Computed values

LAK on r2SCAN geometries predicts that an In atom (bonded to 5 O; to 6 O without the defect; 3.43 Å from the defect) (the higher in coupling of 2 such) at interstitial H (charge -1; as a hydroxyl; nearest metals Zn at 2.4 Å, Zn at 2.4 Å, Zn at 2.4 Å, Zn at 2.9 Å and Zn at 3.0 Å) in amorphous InGaZnO4 (remark: such values missed their lab check, which had only other elements; a learned potential made the glass; metals trap two of the electrons, and in HSE06 such forms are almost never as stable as charge +1; includes a lasting rearrangement of the glass) has a ¹¹⁵In nuclear quadrupole coupling constant (C_Q) of 267 MHz.